I-doped Cu(100) (one substitutional dopant, site 5.4 Å below the surface); rev-vdW-DF2 (remark: this method missed its lab check on pure metals); substitution energy of I for Cu (I referenced to gas-phase HI minus ½ H2, Cu to solid Cu): 2.22 eV
Al/Ir-terminated IrAl(110) with one outermost Al atom replaced by Mg; rev-vdW-DF2 (remark: this method missed its lab check on pure metals); ΔE_sub (Mg from Mg(s), Al to Al(s)): 0.55 eV; segregation energy ΔE_seg referenced to a like site 4.4 Å beneath the surface (negative values favour this site): -0.19 eV